First-principles data

(11-20)-oriented GaInSbAs surface [No. 156], 4.3 Å thick by LDA → electron affinity 3.94 eV
ScGaN2 [Fd-3m], (001) surface, 4.4 Å film by PBEsol → electron affinity 2.67 eV